HSE06 predicts that Al on Ga's site next to Fe on Ga's site in wurtzite GaN [P63mc] (charge 0, spin 5/2, about C1 symmetry, nucleus: Ga with 4 N at 1.94 to 1.95 Å, 3.18 Å from the atom with the most spin, the lower in isotropic coupling's size of 2 such) (remark: the isotropic part lacks core polarization) has a ⁶⁹Ga isotropic hyperfine coupling of 6.04 MHz and a dipolar hyperfine coupling T(⁶⁹Ga) (A∥ = A_iso + 2T) of 0.99 MHz.